Simulation summary

According to r2SCAN+U shifted to the HSE06 gap, NiFeP2O8 (space group P2_1/m, monoclinic) has a n(589 nm) nearly ⊥ ab of 1.84, a refractive index at 589 nm for light polarized along b of 1.23 and a refractive index for 589 nm light polarised at an angle of 9° to the a-axis of 2.37.
At the r2SCAN shifted to the HSE06 gap level, the lead scandium uranium sulfide Pb2ScUS6 (space group P2_1/c, monoclinic) shows a refractive index for 589 nm light polarised at an angle of 16° to the a-axis of 3.35, a n at 589 nm along the indicatrix axis 50° from the crystallographic c axis of 3.38 and a refractive index at 589 nm for light polarized along b of 3.50.